{"formula": "amorphous SiO2 with 4.1 OH per nm²", "case": "tricarbonyl(trimethylenemethane)ruthenium adsorbed on a full inhibitor layer of 1,3-diisopropylimidazol-2-ylidene (bound by IiPr + H* → C9H17N2*; 0.7 per nm²), 1.45 nm² cell", "xc": "transition-state theory on optB88-vdW//r2SCAN+rVV10", "remark": "not checked against measurements; one patch of a glass that a learned potential made; the slab has a lower form; with estimated vibrations", "Arrhenius activation energy of molecular desorption (250 °C) [eV]": 0.76, "log10 of the rate constant of molecular desorption in s⁻¹ (150 °C)": 8.4, "log10 of the rate constant of molecular desorption in s⁻¹ (250 °C)": 10.2, "log10 of the rate constant of molecular desorption in s⁻¹ (350 °C)": 11.4}
{"formula": "clean TiN(100) surface", "case": "reaction [C4H9S]* + Ru(cymene)(chd) → [C4H9S]Ru(cymene)* + chd (Ru(cymene)(chd) = (1,3-cyclohexadiene)(p-cymene)ruthenium) at a full inhibitor layer of butanethiol (bound by BuSH → C4H9S* + ½ H2; 5.6 per nm²), less one molecule per cell,, 1.78 nm² supercell", "xc": "r2SCAN+rVV10", "remark": "not checked against measurements; from a constrained structure, not a true saddle; its electronic state is in doubt; the reference layer relaxed to a lower form", "transition-state energy (relative to the separated reactants) [eV]": 3.53, "activation barrier (from the adsorbed state) [eV]": 4.21}
{"formula": "clean (111) facet of Cu", "case": "reaction [C4H9S]* + Cu(hfac)2 → hfac* + [C4H9S]Cu(hfac) (Cu(hfac)2 = bis(hexafluoroacetylacetonato)copper) at a full inhibitor layer of butanethiol (bound by BuSH → C4H9S* + ½ H2; 6.1 per nm²), less one molecule per cell,, at a gas pressure of 10 Pa, in a 1.48 nm² simulation cell", "xc": "transition-state theory on optB88-vdW//r2SCAN+rVV10", "remark": "not checked against measurements; a surface atom is drawn up, over an unknown barrier; from a constrained structure, not a true saddle; with estimated vibrations", "log10 of the reaction probability per collision (250 °C)": -10.0}
{"formula": "a-HfO2 with a surface OH coverage of 6.7 per nm²", "case": "reaction O-H* + Hf(NMe2)4 → O-Hf(NMe2)3* + HNMe2 (Hf(NMe2)4 = tetrakis(dimethylamido)hafnium) at a full inhibitor layer of isopropanol (bound by iPrOH + OH* → C3H7O* + H2O; 5.0 per nm²), less one molecule per cell,, at a gas pressure of 10 Pa, in a 1.19 nm² simulation cell", "xc": "transition-state theory on optB88-vdW//r2SCAN+rVV10", "remark": "not checked against measurements; one patch of a glass that a learned potential made; with estimated vibrations", "Arrhenius activation energy of the reaction from the adsorbed state (250 °C) [eV]": 2.45, "log10 of the rate constant of the reaction from the adsorbed state in s⁻¹ (250 °C)": -13.7, "log10 of the reverse rate constant in s⁻¹ (250 °C)": 9.1, "log10 of the reaction probability per collision (250 °C)": -24.8}
{"formula": "model Ru native oxide: disordered RuO2 overlayer on Ru(0001), 3.8 OH per nm²", "case": "reaction O-H* + Zr(NMe2)4 → O-Zr(NMe2)3* + HNMe2 (Zr(NMe2)4 = tetrakis(dimethylamido)zirconium), at a gas pressure of 10 Pa, in a 1.57 nm² simulation cell", "xc": "transition-state theory on rev-vdW-DF2//r2SCAN+rVV10", "remark": "this method missed its lab check on sticking probabilities; includes a change of the surface's moments; includes a rearrangement of the surface; its electronic state is in doubt; one patch of a glass that a learned potential made", "Arrhenius activation energy of the reaction from the adsorbed state (250 °C) [eV]": 0.06, "log10 of the rate constant of the reaction from the adsorbed state in s⁻¹ (250 °C)": 12.3}
{"formula": "bare W(110)", "case": "reaction [C4H9S]* + Al(iBu)3 → iBu* + [C4H9S]Al(iBu)2 (Al(iBu)3 = triisobutylaluminium) at a full inhibitor layer of butanethiol (bound by BuSH → C4H9S* + ½ H2; 6.1 per nm²), less one molecule per cell,, 1.48 nm² cell", "xc": "rev-vdW-DF2//r2SCAN+rVV10", "remark": "not checked against measurements; from a constrained structure, not a true saddle; the reference layer relaxed to a lower form", "transition-state energy (relative to the separated reactants) [eV]": 4.10, "activation barrier (from the adsorbed state) [eV]": 4.75}
{"formula": "clean (110) facet of Mo", "case": "reaction Hf(MeCp)2Me2 → Hf(MeCp)Me2* + MeCp* (Hf(MeCp)2Me2 = dimethylbis(methylcyclopentadienyl)hafnium), 1.12 nm² supercell", "xc": "optB88-vdW//r2SCAN+rVV10", "remark": "r2SCAN+rVV10 missed its lab check on barriers; a higher saddle may lie on the way; crowded by its periodic images; the adsorbed molecule has a nearly broken bond; the saddle covers only part of the step; the saddle may be that of another motion", "activation barrier (from the adsorbed state) [eV]": 0.05}
{"formula": "amorphous Si3N4 functionalized with fluorine at 4.3 atoms/nm² and NH at 4.3 groups/nm²", "case": "reaction N-H* + Hf(MeCp)2Me(OMe) → N-Hf(MeCp)2Me* + MeOH (Hf(MeCp)2Me(OMe) = methoxo(methyl)bis(methylcyclopentadienyl)hafnium), 1.16 nm² supercell", "xc": "ωB97M-V//r2SCAN+rVV10", "remark": "not checked against measurements; its edge-sharing tetrahedra may be unusually reactive; one patch of a glass that a learned potential made; the slab has a lower form", "reaction energy (from the separated reactants to the adsorbed products) [eV]": -0.75, "reaction energy (from the separated reactants to the separated products) [eV]": -0.16, "desorption energy of the gaseous product [eV]": 0.59}
{"formula": "clean (111) facet of Ir", "case": "reaction MoCl5 → MoCl4* + Cl* at a full inhibitor layer of aniline (bound by aniline → aniline*; 1.3 per nm²), less one molecule per cell,, 1.59 nm² supercell", "xc": "r2SCAN+rVV10", "reacting Mo-Cl distance at the transition state [Å]": 2.99, "reacting Mo-Ir distance at the transition state [Å]": 2.44, "reacting Cl-Ir distance at the transition state [Å]": 2.52}
{"formula": "Si(110), with one H on each top Si atom", "case": "reaction RuCp2 → Ru(C5H5)* + C5H5* (opening one of the surface's Si-Si bonds; RuCp2 = bis(cyclopentadienyl)ruthenium), 1.25 nm² cell", "xc": "rev-vdW-DF2//r2SCAN+rVV10", "remark": "not checked against measurements; the product isn't quite the equation's", "reaction energy (from the separated reactants to the adsorbed products) [eV]": 0.80}
{"formula": "native oxide of Co metal (wurtzite CoO(0001) model, 5.7 bridging OH groups per nm²)", "case": "reaction Ru(PhEt)(Et-chd) → Ru(PhEt)* + Et-chd (Ru(PhEt)(Et-chd) = (1-ethyl-1,4-cyclohexadiene)(ethylbenzene)ruthenium), at a gas pressure of 10 Pa, in a 1.40 nm² simulation cell", "xc": "transition-state theory on rev-vdW-DF2//r2SCAN+rVV10", "remark": "this method missed its lab check on sticking probabilities; a lower path may exist; crowded by its periodic images; this method nearly closes the oxide's gap", "log10 of the net rate per site in s⁻¹, ignoring competing reactions (150 °C)": -5.8, "log10 of the net rate per site in s⁻¹, ignoring competing reactions (250 °C)": -4.9, "log10 of the net rate per site in s⁻¹, ignoring competing reactions (350 °C)": -4.2, "log10 of the net rate per site in s⁻¹, ignoring competing reactions (450 °C)": -3.7}
{"formula": "clean (111) facet of Pt", "case": "reaction Ru(tmm)(CO)3 → C7H5O3Ru* + H* (by C-H scission; Ru(tmm)(CO)3 = tricarbonyl(trimethylenemethane)ruthenium) at a full inhibitor layer of 3-hexyne (bound by hexyne → C6H9* + ½ H2; 3.0 per nm²), 1.67 nm² supercell", "xc": "r2SCAN+rVV10", "remark": "not checked against measurements; an unconfirmed saddle", "transition-state energy (relative to the separated reactants) [eV]": 2.18, "activation barrier (from the adsorbed state) [eV]": 2.83, "shift of the transition-state energy by the inhibitor (inhibited less uninhibited surface, each at its best site) [eV]": 5.21}
{"formula": "(0001) face of ruthenium with atomic oxygen adsorbed in one of every four hcp hollows (2×2 periodicity)", "case": "reaction C3H9Si* → CH3* + C2H6Si* at a full inhibitor layer of (dimethylamino)trimethylsilane (bound by SiMe3(NMe2) → SiC3H9* + C2H6N*; 1.1 per nm²), 1.76 nm² supercell", "xc": "rev-vdW-DF2//r2SCAN+rVV10", "remark": "r2SCAN+rVV10 missed its lab check on layers' densities and losses; the products may lie far above their lowest places", "reaction energy (to the adsorbed products) [eV]": 0.87}
{"formula": "amorphous MoO3 with an OH density of 4.1 nm⁻², as a model of native Mo oxide", "case": "reaction O-H* + Ru(EtCp)2 → O-Ru(EtCp)* + EtCpH (Ru(EtCp)2 = bis(ethylcyclopentadienyl)ruthenium) at a full inhibitor layer of pyridine (bound by pyridine → C5H4N* + H*; 2.0 per nm²), less one molecule per cell,, at a gas pressure of 10 Pa, in a 1.46 nm² simulation cell", "xc": "transition-state theory on HSE06-D3(BJ)//r2SCAN+rVV10", "remark": "not checked against measurements; a structure isn't fully relaxed; one patch of a glass that a learned potential made; with estimated vibrations", "Arrhenius activation energy of desorption of the gaseous product (250 °C) [eV]": 0.74, "log10 of the rate constant of desorption of the gaseous product in s⁻¹ (250 °C)": 11.6}
{"formula": "clean (111) facet of Rh", "case": "reaction Ru(EtCp)2 → C14H17Ru* + H* (by C-H scission; Ru(EtCp)2 = bis(ethylcyclopentadienyl)ruthenium) at a full inhibitor layer of butanethiol (bound by BuSH → C4H9S* + ½ H2; 7.0 per nm²), less one molecule per cell,, at a gas pressure of 10 Pa, in a 0.99 nm² simulation cell", "xc": "transition-state theory on optB88-vdW//r2SCAN+rVV10", "remark": "not checked against measurements; a higher saddle may lie on the way; assumes that the H is carried off; its electronic state is in doubt; r2SCAN+rVV10's magnetism here may be an artefact; the reference layer relaxed to a lower form; with estimated vibrations", "log10 of the net rate per site in s⁻¹, ignoring competing reactions (150 °C)": -37.0, "log10 of the net rate per site in s⁻¹, ignoring competing reactions (250 °C)": -30.2, "log10 of the net rate per site in s⁻¹, ignoring competing reactions (350 °C)": -25.5}
{"formula": "amorphous Al2O3 with 7.2 OH per nm²", "case": "reaction C10H23OSi* + H2 → C10H24OSi + H* at a full inhibitor layer of (dimethylamino)dimethyl(octyl)silane (bound by SiMe2(nOct)(NMe2) + H* → SiC10H23* + C2H7N; 2.7 per nm²), 1.11 nm² cell, gas at 10 Pa", "xc": "transition-state theory on ωB97M-V//r2SCAN+rVV10", "remark": "r2SCAN+rVV10 missed its lab check on layers' densities and losses; one patch of a glass that a learned potential made; the slab has a lower form", "Arrhenius activation energy of desorption of the gaseous product (250 °C) [eV]": 1.19, "log10 of the rate constant of desorption of the gaseous product in s⁻¹ (250 °C)": 9.5}